- initially bare Si(100), with buckled dimers (p(2×2)), after adding 10.2 Cl per nm², one impact of a neutral 25 eV Ar atom, incident along the normal, aimed at a point 0.1 Å from the highest Si atom, on a line that passes 1.85 Å from Cl 1.0 Å above the top and 0.10 Å from Si at the top, slab at 0 K: RPBE on r²SCAN geometries (remark: not checked against measurements; one trajectory, not a mean) lasting change in total energy on going from the undisturbed target and free incident particle to the relaxed target plus any departed particles at rest 1.00 eV
- atomic H adsorbed on Ru(0001) precovered with 1.3 chd per nm², 1.59 nm² cell, chd: 1,3-cyclohexadiene: RPBE//rev-vdW-DF2 (remark: the same calculation in rev-vdW-DF2 missed its lab check on clean surfaces; the search may have missed a lower arrangement of the layer) formation energy referenced to gas-phase H2 -0.45 eV
- disordered RuO2 layer on Ru(0001), with 3.8 OH per nm² (a model of ruthenium's native oxide), reaction O-H* + SiMe3(NMe2) → O-SiMe3* + HNMe2 (SiMe3(NMe2) = (dimethylamino)trimethylsilane), 1.57 nm² cell, gas at 10 Pa: transition-state theory on optB88-vdW//r²SCAN+rVV10 (remark: r2SCAN+rVV10 missed its lab check on sticking probabilities; a structure isn't fully relaxed; its electronic state is in doubt; one patch of a glass that a learned potential made; other bonds change too; with estimated vibrations) log10(k_rev/s⁻¹) at 250 °C -2.4, log10 of the reaction probability at 250 °C -0.7
- amorphous Ga-Zn oxide (Ga:Zn = 2:1), O atom (neighbours Ga at 1.79 Å (which has 4 O), Ga at 1.85 Å (3 O), Zn at 1.95 Å (4 O); 2.83 Å from the defect) at an O vacancy holding one H (charge 0; as H on metal; the missing O was bonded to 2 Ga and 1 Zn; nearest metals Ga at 1.8 Å, Ga at 2.1 Å, Zn at 2.4 Å, Ga at 3.6 Å and Ga at 3.6 Å): DFT (r2SCAN) (remark: not checked against measurements; a learned potential made the glass; it may ionize in a larger cell; this form is never the stable one in HSE06) isotropic ¹⁷O hyperfine constant a_iso -67.6 MHz, principal ¹⁷O hyperfine coupling constant of smallest magnitude -59.7 MHz, ¹⁷O hyperfine principal value (intermediate in magnitude) -59.8 MHz, principal ¹⁷O HFCC (largest in magnitude) -83.4 MHz